First-principles data

the reaction Hf(N(CH3)2)3Cp(g) + SiCl4(g) → HfSi(s) + 4 C2H4(g) + 3 HCN(g) + 4 HCl(g) was studied in optB88-vdW//rev-vdW-DF2 (remark: this method missed its lab check, putting depositions too far uphill), where its ΔE$_{elec}$ of reaction equals 11.40 eV, its Gibbs free energy change at 200 °C for gaseous reactants and products each at 1 bar equals 3.96 eV, its Gibbs free energy change at 300 °C for gaseous reactants and products each at 1 bar equals 2.60 eV and its Gibbs free energy change at 400 °C for gaseous reactants and products each at 1 bar equals 1.24 eV.

Within PBEsol on r2SCAN+rVV10 geometries, perovskite CaTiO3 with 2 Sr for Ca and 2 Zr for Ti in 8 formula units (one quasi-random cell, stress-free, space group Cc, pseudocubic axes a ≤ b ≤ c) (remark: not checked against measurements) is found to have a mean Born effective charge Z*$_{aa}$ of Ti of 6.35 e, a bb component of the Born effective charge tensor averaged over Ti sites of 6.35 e, a mean Z*$_{cc}$(Ti) of 5.55 e, a mean Born effective charge Z*$_{aa}$ of Zr of 6.35 e, a bb component of the Born effective charge tensor averaged over Zr sites of 6.35 e and a mean Z*$_{cc}$(Zr) of 5.87 e.

The H$_{i}$-F$_{N}$ complex in alpha-gallium(III) nitride (net magnetization 0 μB (q = +3), 1 μB (q = +2)) was studied in r²SCAN (remark: one charge is never the lowest (negative U); the pair isn't bound at some charges; such values missed their lab check), where its E$_{rel}$ (q = +3, from the q = +2 geometry) equals 1.16 eV.

An O atom (bonded to 3 In and 1 Zn; to 4 In without the defect; 3.22 Å from the defect) at an O vacancy (charge +2; the missing O was bonded to 1 In and 2 Zn; nearest metals Zn at 2.0 Å, In at 2.2 Å, Zn at 2.4 Å, Ga at 2.7 Å and Ga at 2.7 Å) in amorphous InGaZnO$_{4}$ was studied in r²SCAN (remark: such values missed their lab check; a learned potential made the glass), where its ¹⁷O QCC (C_Q) equals 3.53 MHz and its quadrupole asymmetry parameter η equals 0.43.